{"formula": "strontianite (strontium carbonate)", "case": "S_{O} center, crystallographic site 4c, frac. coords. [0.1, 0.25, 0.59]", "xc": "HSE06", "transition level ε(+/0) measured from the VBM [eV]": 0.73, "transition level ε(+/0) measured down from the CBM [eV]": 5.72}